Computed values

transfer of the CH3NC(CH3)NCH2 ligand from adsorbed Ru(CH3NC(CH3)NCH2) to the Ru(10-11) surface, giving Ru* and CH3NC(CH3)NCH2* | optB88-vdW//rev-vdW-DF2 (remark: this method puts whole depositions too far uphill) | ΔEr (each adsorbed species calculated separately) -0.29 eV
a-Si3N4 with 4.3 NH2/nm² and 4.3 NH/nm², reaction N-H* + HfI4 → N-HfI3* + HI, supercell area of 1.16 nm² | HSE06-D3(BJ)//r2SCAN+rVV10 (remark: not checked against measurements; its edge-sharing tetrahedra may be unusually reactive; one patch of a glass that a learned potential made; other bonds change too; the slab has a lower form) | reaction energy to the fully separated products, referenced to the separated reactants -1.37 eV
dimer-reconstructed Si(100)-(2×1) surface with each dimer atom capped by one F, etch step (*Si)GeF3 + F(g) → *Si• + GeF4(g) (F• breaking the last Ge-Si back bond, from the Ge side; once the site has reacted with 2 F2; Ge in place of the reacting Si atom), cell area 1.18 nm² | HSE06-D3(BJ)//r2SCAN+rVV10 with a ωB97M-V cluster correction (remark: not checked against measurements; its electronic state is in doubt) | energy of the adsorbed products relative to the separated reactants, before desorption -3.20 eV | reaction energy of the product desorption step 0.45 eV
4H-SiC(11-20), otherwise H-terminated, reaction SiHCl(g) → SiHCl* (addition to dangling bonds; one Si atom bonds to the bare site) at a bare Si atom, adjacent C-H group, surface supercell of 1.07 nm² | ωB97M-V//r2SCAN+rVV10 with a CCSD(T) cluster correction (remark: not checked against measurements) | energy change on going from the separated reactants to the product -2.22 eV
amorphous SiO2 surface bearing 4.1 OH groups per nm², reaction O-H* + Ru(EtCp)(NC4H4) → O-Ru(EtCp)* + pyrrole (Ru(EtCp)(NC4H4) = (ethylcyclopentadienyl)(pyrrolyl)ruthenium) at a full inhibitor layer of acetic acid (bound by AcOH + OH* → C2H3O2* + H2O; 3.4 per nm²), supercell area of 1.45 nm² | optB88-vdW//r2SCAN+rVV10 (remark: not checked against measurements; one patch of a glass that a learned potential made; the separated products may be too high; the slab has a lower form) | reaction energy to the fully separated products, referenced to the separated reactants 0.66 eV
the reaction dmbd* → CH3C(CH2)C(CH2)CH2* + H* on Al-terminated RuAl(100), dmbd: 2,3-dimethylbutadiene | RPBE//rev-vdW-DF2 (remark: not checked against measurements) | ΔEr (each adsorbed species calculated separately) 0.35 eV
hydrogenated amorphous silicon nitride (SiN:H) with 20% H (modelled as Si44N62H26), reaction Si-H + H2 → Si-H + H2 of one molecule with one Si-H bond, at one 1.47 Å bond picked as typical, with the attacked Si bonded to 1 H and 3 N, and the leaving H to 1 Si | rev-vdW-DF2 on r2SCAN+rVV10 geometries (remark: the same calculation in r2SCAN+rVV10 missed its lab check on reaction energies; the glass is a bond-switching model; an exchange, so it measures only a rearrangement of the glass) | energy change on reaction (starting from the free gas and the empty glass, by-product lost to the gas phase, negative if energetically favoured) 0.00 eV
reaction Cu(dmap)* → Cu(CH3N(CH3)CH2C(CH3)O)* + H* on Cu(111), dmap: 1-dimethylamino-2-propoxide | rev-vdW-DF2 (remark: this method puts whole depositions too far uphill) | ΔEr (each adsorbed species calculated separately) 0.36 eV
reaction Al(CH3)2* + TaCl5* → Al(CH3)2Cl* + TaCl4* on the Al-terminated Al3Ta(110) surface | r2SCAN+rVV10//rev-vdW-DF2 (remark: this method puts whole depositions too far uphill; the program warned about an electronic state) | ΔEr (each adsorbed species calculated separately) -1.41 eV
surface reaction SiCl2CH3_ads → CH3_ads + SiCl2_ads on CoSi2(111), Si termination | rev-vdW-DF2 (remark: not checked against measurements) | ΔEr (each adsorbed species calculated separately) 0.14 eV
elementary step Al(C2H5)Br* → Al(C2H5)* + Br* on the Al-terminated (110) surface of γ-TiAl | RPBE//rev-vdW-DF2 (remark: this method puts whole depositions too far uphill) | ΔEr (each adsorbed species calculated separately) 0.05 eV
amorphous HfO2 with 6.7 OH per nm², reaction [CH3O3S]* + Hf(NMe2)4 → NMe2* + [CH3O3S]Hf(NMe2)3* (Hf(NMe2)4 = tetrakis(dimethylamido)hafnium) at a full inhibitor layer of methanesulfonic acid (bound by MeSO3H + OH* → CH3SO3* + H2O; 4.2 per nm²), 1.19 nm² cell | optB88-vdW//r2SCAN+rVV10 (remark: not checked against measurements; in the adsorbed product the ligand only bridges to the surface; one patch of a glass that a learned potential made) | reaction energy to the adsorbed products, relative to the separated reactants 0.55 eV
the reaction MoCl2* + H* → MoCl* + HCl* on Mo/N-terminated β-Mo2N(001) | RPBE//rev-vdW-DF2 (remark: this method puts whole depositions too far uphill) | ΔEr (each adsorbed species calculated separately) 1.97 eV
AlN(0001), with NH2 on three in four of the top Al atoms and NH3 on the rest, carrying the product of N-H* + RuO4 → N-RuO3(OH)*, reaction RuO3(OH)* + H2 → RuHO2(OH)2*, 1.00 nm² cell | HSE06-D3(BJ)//r2SCAN+rVV10 (remark: not checked against measurements; other bonds change too; the polar slab has an unscreened field; the reference surface relaxed to a lower form; the surface rearranged as it relaxed) | reaction energy to the adsorbed products, relative to the separated reactants 0.34 eV
reaction MoF* → Mo* + F* on Mo/Si-terminated tetragonal MoSi2(110) | rev-vdW-DF2 (remark: this method puts whole depositions too far uphill) | ΔEr (each adsorbed species calculated separately) 0.80 eV
SiH3Br* → SiH2Br* + H* on Si-terminated TiSi(210) (b < c < a) | optB88-vdW//rev-vdW-DF2 (remark: not checked against measurements) | ΔEr (each adsorbed species calculated separately) 0.01 eV
bare W(110), reaction HfCp(OMe)3 → Hf(C5H5)(OMe)2* + OMe* (HfCp(OMe)3 = (cyclopentadienyl)trimethoxohafnium) at a full inhibitor layer of butanethiol (bound by BuSH → C4H9* + S* + ½ H2; 2.7 per nm²), 1.48 nm² cell | rev-vdW-DF2//r2SCAN+rVV10 (remark: not checked against measurements; the inhibitors move aside, over an unknown barrier) | reaction energy to the adsorbed products, relative to the separated reactants 0.50 eV
reaction Co(tmeda)(C2H4)Cl* → Co(tmeda)Cl* + C2H4* on Al/Co-terminated CoAl(110), tmeda: tetramethylethylenediamine | optB88-vdW//rev-vdW-DF2 (remark: this method puts whole depositions too far uphill; a pose with a barely broken bond is lower) | ΔEr (each adsorbed species calculated separately) -0.56 eV
the reaction Hf(NH2)Cl2* → HfCl2* + NH2* on Hf/N-terminated HfN(100) | rev-vdW-DF2 (remark: this method puts whole depositions too far uphill; the program warned about an electronic state) | ΔEr (each adsorbed species calculated separately) 0.45 eV
Al(CH3CH(CH2)CH3)(Cp)* → Al(Cp)* + CH3CH(CH2)CH3* on Al/Rh-terminated RhAl(110) | optB88-vdW//rev-vdW-DF2 (remark: this method puts whole depositions too far uphill) | ΔEr (each adsorbed species calculated separately) 0.04 eV
surface reaction Ni(PF3)3_ads → Ni(PF3)2_ads + PF3_ads on NiSi2(111), Si termination | r2SCAN+rVV10//rev-vdW-DF2 (remark: this method puts whole depositions too far uphill) | ΔEr (each adsorbed species calculated separately) 0.16 eV
pristine Pt(111), reaction [C4H9S]* + MoO2Cl2 → Cl* + [C4H9S]MoO2Cl at a full inhibitor layer of butanethiol (bound by BuSH → C4H9S* + ½ H2; 5.4 per nm²), supercell area of 1.67 nm² | optB88-vdW//r2SCAN+rVV10 (remark: not checked against measurements) | reaction energy to the fully separated products, referenced to the separated reactants 1.04 eV
reaction step from IrCl(CO)3* and Zn(C2H5)* to Zn(C2H5)Cl* and Ir(CO)3* on the Ir(111) facet | rev-vdW-DF2 (remark: this method puts whole depositions too far uphill; a bond is so stretched that an adsorbate may be little more than its pieces) | ΔEr (each adsorbed species calculated separately) 0.04 eV
hydroxylated m-ZrO2(-111) with 4.5 × 10¹⁴ bridging OH/cm², reaction O-H* + MoOF4 → O-MoOF3* + HF, supercell area of 1.33 nm² | optB88-vdW//r2SCAN+rVV10 (remark: not checked against measurements; other bonds change too) | reaction energy to the fully separated products, referenced to the separated reactants -2.02 eV | byproduct desorption energy, E_des 0.84 eV